AlCrSbO6 (space group P42nm); r²SCAN+U; average volume per atom: 10 Å^3/atom
Pt2BP7F24 (space group R3m), (11-20) surface plane; r²SCAN+rVV10; surface energy per unit area: 0.1 J m⁻²
AgGa11O12F12 (space group C2); HSE06; theoretical band gap: 2.6 eV
K4YSb3Te8 (space group R-3m); r²SCAN+rVV10; average volume per atom: 35 Å^3/atom
InGeTe (space group R-3m); HSE06; theoretical band gap: 0.0 eV
Hf3Zn3N (space group Fd-3m), (110) surface plane; r²SCAN+rVV10; surface energy per unit area: 2.3 J m⁻²
VCu (space group P4/nmm), (110) surface; r2SCAN; surface energy per unit area: 2.0 J m⁻²
Al2SbAs (space group P3m1); r²SCAN+rVV10; bulk modulus B_0: 65 GPa